When EuB6 in Pm-3m is calculated with DFT (LDA), the highest spin moment of any atom is 6.865 μB.